{"formula": "ZrN", "sg": "Fm-3m", "case": "in tension along [110], other stresses relaxed", "xc": "r2SCAN", "remark": "past the first instability in r2SCAN", "length of the most stretched Zr–N bond at 22.5% tensile strain [angstrom]": 2.512, "length of the most stretched Zr–N bond at 25% tensile strain [angstrom]": 2.539, "length of the most stretched Zr–N bond at 27.5% tensile strain [angstrom]": 2.568, "length of the most stretched Zr–N bond at 30% tensile strain [angstrom]": 2.601, "length of the most stretched Zr–N bond at 32.5% tensile strain [angstrom]": 2.635, "length of the most stretched Zr–N bond at 35% tensile strain [angstrom]": 2.670}